Formula & Space group & Case & Theory & Remark & Result \\
\hline
wurtzite GaN & P63mc & Ca on Ga's site next to Mg on Ga's site, charge -1, spin 1/2, about Cs symmetry, nucleus: Ca with 4 N at 2.21 to 2.26 Å, part of the defect, 2.23 Å from the atom with the most spin & r2SCAN on HSE06 geometries & - & quadrupole coupling constant e²qQ/h of ⁴³Ca -2.64 MHz; Voronoi spin population of the atom 0.044 electrons \\
aqueous acid attack by H$_3$O⁺ on cluster-modeled SiGe (GeH(SiH$_3$)$_2$-OH) with hydrolytic Ge-O bond rupture & - & extra explicit waters: 3, etchant: 1 M, mechanism: associative & ωB97M-V/SMD//B3LYP-D4 & this method missed its lab check; the change with temperature is unreliable & activation free energy at 80 °C (largest rise from the reactants or any earlier minimum) 32.4 kJ mol⁻¹; log10 of the reaction rate per bond in 1/s from the Eyring equation at 80 °C with 1 M etchant 8.1; activation free energy at 160 °C (largest rise from the reactants or any earlier minimum) 45.7 kJ mol⁻¹; log10 of the reaction rate per bond in 1/s from the Eyring equation at 160 °C with 1 M etchant 7.4 \\
polar Pca2₁ phase of ZrO$_2$ with 6.25 cat.% Ga and compensating vacancies on 1.56% of O sites & - & biaxially strained (+1%) (111) film, single Zr$_{30}$Ga$_2$O$_{63}$ SQS, coherent polarization reversal, O-crossing path through Pbcm (cation planes traversed) & DFT-LDA & not checked against measurements & energy barrier for polarization reversal 136.0 meV per formula unit; total energy change on polarization reversal with the dopant configuration frozen 12.3 meV per formula unit; c-axis spontaneous polarization, half the polarization change on switching 72.1 μC cm⁻² \\
ordered Hf$_{0.5}$Zr$_{0.5}$O$_2$ & Pc, monoclinic & $\mathrm{Al_{Zr}}$-$\mathrm{W_{Hf}}$ associate, polar orthorhombic phase, Hf and Zr in alternate (001) planes, charge 0, spin 1/2, about C1 symmetry, nucleus: O with 1 W at 2.06 Å, 2 Zr at 2.12 to 2.24 Å, 1 Hf at 2.35 Å and 1 O at 2.37 Å, 2.06 Å from the atom with the most spin & hybrid DFT (HSE06) & - & isotropic ¹⁷O hyperfine constant A$_{iso}$ 0.07 MHz; ¹⁷O anisotropic HFCC A$_{aniso}$ (A∥ = A$_{iso}$ + 2A_aniso) -5.95 MHz; ¹⁷O quadrupole coupling constant -3.09 MHz; η 0.15; Voronoi spin population of the atom 0.039 electrons; p-orbital spin population in the atom's PAW sphere 0.013 electrons \\
cubic CoSi (cobalt monosilicide) & P2$_1$3, cubic & free-standing (111) slab, 0.76 nm thick,, 12-layer film with dissimilar terminations: Co on top, cut 0.71 Å above the Si layer below it, 3 O/nm² adsorbed as an ordered layer on the top surface & RPBE on rescaled r2SCAN geometries & functionals differ widely on its moments & DOS at E$_F$ per conductor atom 0.554 states/(eV atom) \\
perovskite BaZrO$_3$ supercell of 8 formula units with 1 Zr replaced by Sc and another 1 by Ta & - & lowest in energy of the arrangements tried, relaxed to σ$_{ij}$ = 0, P4/mmm space group & r2SCAN+rVV10 & not checked against measurements; its symmetry isn't settled & average Ba bond length 2.951 Å; shortest Ba–ligand distance 2.908 Å; effective coordination number (ECoN) of Ba 12.0; Δr$_{max}$(Ba) from the ideal site 0.05 Å; average Zr bond length 2.093 Å; shortest Zr–ligand distance 2.073 Å \\
interstitial oxygen near the interface between amorphous HfO$_2$ and the underlying amorphous SiO$_2$ & - & in a-HfO$_2$, 1.3 Å from interface 1, nearest neighbours 3 Hf (q = +1) and 1 Hf + 1 Si (q = -2) & hybrid DFT (HSE06) & one site in one model; a metastable level; includes a wider rearrangement of the stack; not converged with the cell's size; its depth differs with its charge; this method missed its lab check; includes rebonding & vertical CTL (-1 → -2) referenced to the VBM of a-HfO$_2$ 2.90 eV; relaxation energy after the vertical transition from charge -1 to -2 1.87 eV; total mass-weighted displacement, -1/-2 11.8 amu^½ Å \\
the aqueous cleavage of the Si-O bond of Si(NH2)(OH)2-OSiH3 (a cluster model of silicon oxynitride) by H2PO4⁻ & - & 3 further explicit waters, etchant at 1 mol/L, associative path & ωB97M-V/SMD//B3LYP-D4 & this method missed its lab check & Gibbs energy change ΔG for forming the prereaction complex from the separated reactants at 25 °C 15.5 kJ mol⁻¹; first transition-state free energy with respect to infinitely separated reactants (silicon–oxygen bond formation and hydrogen transfer, 25 °C) 29.5 kJ mol⁻¹; free energy of the adduct intermediate relative to the isolated reactants at 25 °C -34.6 kJ mol⁻¹; Gibbs free energy of TS2 (Si–O bond cleavage with H transfer) relative to the separated reactants at 25 °C 39.8 kJ mol⁻¹; ΔG of the product complex vs. separated reactants (25 °C) 30.8 kJ mol⁻¹ \\
beta-gallia & - & $\mathrm{Be_{Ga}}$-$\mathrm{S_{O}}$ associate, charge +1, at a 4-fold site of Ga and a 3-fold site of O, C1 symmetry, local vibrational mode: the only one & HSE06 at r2SCAN's lattice & its lab check passed, but had no case like this; may lie within the host's longitudinal optical band & ω$_{harm}$ 848 1/cm \\
the transition state for diffusion of O into the Si-terminated TaSi2(10-12) surface & - & the most weakly bound atom of an adsorbed layer of 9.8 O atoms/nm² (10 per cell), with the others left on the surface, between its most stable site up to 2.15 Å deep and that 2.15 to 4.3 Å deep & rev-vdW-DF2 & the saddle leads to a state with a displaced host atom & maximum displacement d$_{max}$ of any host atom in response to all O in the supercell 1.50 Å; lattice distortion energy of the host per cell, induced by all O atoms together 7.56 eV \\
Si$_3$N$_4$ on polar-face Al$_{0.25}$Ga$_{0.75}$N & - & Si atom (bonded to 1 H at 1.42 Å and 3 N at 1.76 to 1.79 Å; 2.7 Å from the defect's centre; 2.2 Å into the amorphous Si3N4 from the interface at the metal face (0001) of Al0.25Ga0.75N) at interstitial H (charge -1; 0.9 Å into the amorphous Si3N4 from the interface at the metal face (0001) of Al0.25Ga0.75N) in a stack & HSE06 ΔSCF & atoms' shifts narrowly missed their lab check; one small model of the interface; a bond of the stack has broken; the frozen core made Si's shifts 12% too large in test molecules & ΔE$_B$(Si 2p) relative to the same atom in the defect-free system -1.89 eV \\
hydroxylated α-cristobalite SiO$_2$(101) (single silanols, 4.9 OH/nm²) & - & band of the O-H stretch of hydrogen-bonded OH bonded to Si (one mode per cell) at the reacting site before the step O-Ru(EtCp)* + N2H4 → O-Ru(NHNH2)* + EtCpH (earlier: Ru(EtCp)(dmpd) binds at O-H and loses dmpd as Hdmpd; dmpd = 2,4-dimethylpentadienyl), supercell cross-section 1.6 nm² & r2SCAN+rVV10 & such values missed their lab check in r2SCAN+rVV10; rough for a hydrogen-bonded group & Morse estimate of the anharmonic vibrational wave number 3295 1/cm \\